First-principles data

Calculations on the ligand-exchange pathway from PtF6 + SiH2Cl2 to PtHF5 + SiHCl2F in the gas phase with ωB97X-D3(BJ) yield a length of the reacting Pt–F bond in the first reactant of 1.82 Å, a Mayer bond order (MBO) of the reactive Pt–F bond in the first reactant of 0.93, a first reactant's Hirshfeld charge on platinum of 1.05 e, a reacting Si-H bond distance in reactant 2 of 1.47 Å, a Mayer bond order of the reacting Si-H bond in the second reactant of 0.94 and a q_Hirshfeld(Si) in reactant 2 of 0.35 e.